First-principles data

When Lu2V3O8 in C2/m, No. 12 is calculated with SevenNet-0 (machine-learned potential), the bulk elastic modulus is 153 GPa. When CaMnFeSi2 in I-4m2 is calculated with GGA-PBEsol, the bulk elastic modulus is 116 GPa. We ran GGA-PBEsol on TiNi4 in I4/m, No. 87 and found that its bulk elastic modulus is 214 GPa. We ran GGA-PBEsol on MgGeN2 in P21/c, No. 14 and found that its bulk elastic modulus is 141 GPa. When YTaAl in P4/nmm, No. 129 is calculated with GGA-PBEsol, the bulk elastic modulus is 87 GPa. When AgLaO2 in R-3m, No. 166 is calculated with GGA-PBEsol, the bulk elastic modulus is 102 GPa. When Au4Cu5Zn in C2/m, No. 12 is calculated with PET-OMAD-S (machine-learned potential), the bulk elastic modulus is 150 GPa. When Ta5Nb3Si6 in Amm2 is calculated with SevenNet-l3i5 (machine-learned potential), the bulk elastic modulus is 183 GPa. We ran MACE-MPA-0 (machine-learned potential) on Ti4Co5Ir3 in Pm, No. 6 (remark: doubtful: it relaxed to a cell whose proportions differ from the given one's by over 8%) and found that its bulk elastic modulus is 204 GPa. When Ti2RuCoSi2 in Pmn21, No. 31 is calculated with PET-OMat-S (machine-learned potential), the bulk elastic modulus is 183 GPa. We ran PET-OMAD-S (machine-learned potential) on Tl3In5Te4 in P3m1, No. 156 and found that its bulk elastic modulus is 26 GPa. When Hf4SnGe in P4/mcc, No. 124 is calculated with SevenNet-0 (machine-learned potential), the bulk elastic modulus is 116 GPa.